Computed values

| Crystal | System | Method | Remark | Ni 2p3/2 chemical shift referenced to the substrate's own Ni 2p3/2 line [eV] | Ni 2p3/2 initial-state shift vs. the substrate line [eV] | Ni 2p3/2 final-state shift vs. the substrate line [eV] |
|---|---|---|---|---|---|---|
| clean NiSi(010) slab (Miller indices referred to the Pnma cell with b shortest) | surface Ni atom (bonded to 4 Si, and to S of the adsorbate; 0.3 Å above the adsorbate-free surface's top heavy atom) beside intact adsorbed BuSH, θ = 0.89 nm⁻² | r2SCAN ΔSCF on r2SCAN+rVV10 geometries | its lab check passed, but had no case like this; the thin slab distorts; the surface is metastable, as it has a lower form; at best metastable, as a reacted form is lower | -0.65 | -0.61 | -0.04 |